DFT results

formula  symmetry  method  volume [Å3/atom]
Co3Si4O10F2  P-1  r2SCAN+U+rVV10  11.8
Ta3N2  C2/m  r2SCAN meta-GGA  12.2
Li1 Mn1 N1  Pmn2₁  DFT-LDA  9.1
Cu1 Hg1 Sm1  P6₃/mmc  r2SCAN meta-GGA  21.6
Br2 Ca1 Cl4 Gd2 K1 O5 Y3  Cm  HSE06 hybrid DFT  24.2
Nb1 O5 Ti2  Pca2₁  r2SCAN+U  11.0
Ni2MnGeO6  R3  r2SCAN+U  9.4
La5Sb4P  P63/mmc  r2SCAN+rVV10  33.5